Nb2V2C3(110) [C2/m, monoclinic] (8.7-Å-thick slab) was studied in GGA-PBEsol, where its surface energy γ equals 3.40 J/m^2.

InAl2NP2(100) [Imm2, orthorhombic] (7.5-Å-thick slab) was studied in r²SCAN+D4, where its surface energy γ equals 1.13 J/m^2.